Simulation summary

Q: What does DFT-LDA give for Mn2Fe3Ge3 (space group R-3m) (remark: doubtful: it includes the strain energy of another functional's geometry)?
A: The energy of mixing from Mn5Ge3 and Fe5Ge3 in the Im-3m structure is -45.20 meV/atom.